Computed values

formula; symmetry; case; theory; remark; E_surf [J/m²]
TiRuIrAl (110); F-43m, #216; 8.5 Å thick film; r2SCAN+SOC; -; 2.80
Ca2ScO3 (001); Immm, #71; 9.9 Å thick film; MACE-MPA-0 (machine-learned potential); -; 0.54
MnCoGe; Pnma; (001) surface, 7.0 Å film; HSE; doubtful: it includes the strain energy of another functional's geometry; 1.37
Hf2NiGeSi (010); C2/m, #12; 3.9 Å thick film; GGA-PBEsol; -; 2.32
CsInVCl6 (11-20); P312, #149; 9.8 Å thick film; r²SCAN; "not the ground state; doubtful: the cell's symmetry or starting geometry may have kept it from a lower structure"; 0.33
MgMo4Ir5; P4/mmm; (110) surface, 3.9 Å film; r²SCAN; -; 2.96
NiSbTe (110); P213, #198; 8.9 Å thick film; r²SCAN; -; 0.65
RhCoZnAl (110); F-43m, #216; 8.2 Å thick film; HSE12s; doubtful: it includes the strain energy of another functional's geometry; -0.13